Calculated properties

Compound, Symmetry, Functional, Remark, Result
La2PdZn7, P-4m2, r²SCAN, -, interband ε2 (3 eV) 6.1; interband ε2 (5 eV) 7.7
monoclinic La6As5S, #12, r²SCAN+rVV10, "metallic, and in good metals electrons carry most of the heat", bulk over shear modulus 1.65; longitudinal sound speed 4.74 km/s; transverse sound speed 2.75 km/s; mean sound speed 3.05 km/s; Debye temperature 296 K; minimum lattice thermal conductivity 0.61 W/(m K)
monoclinic Ta2Nb9, #12, r²SCAN, -, reflectance (450 nm) 55 %; reflectance (550 nm) 51 %; reflectance (633 nm) 52 %; reflectance (650 nm) 53 %
cubic Cs2NaCeBr6, #225, r²SCAN+U, -, volume 38.5 Å³ per atom
Cs3Ce2AcTe6, C2/m, r²SCAN+rVV10, -, energy of formation -1.71 eV per atom
cubic Cs2LiGdI6, #225, r²SCAN+rVV10, -, Curie Weiss temperature -1.3 K
WMo3Te2Se6, P-6m2, r²SCAN+rVV10, -, bulk modulus 48 GPa
orthorhombic La3BiS6, #36, HSE, -, theoretical band gap 2.26 eV